First-principles data

cubic AgCu7 (Fm-3m, No. 225) was studied in LDA, where its density of states N(E) averaged over approximately EF ± 0.2 eV equals 0.304 states/eV per atom.
Within PBEsol, cubic AuMo (Pm-3m, No. 221) is found to have a density of states N(E) averaged over approximately EF ± 0.2 eV of 1.563 states/eV per atom and a ⟨vF⟩ of 3.457 10⁵ m/s.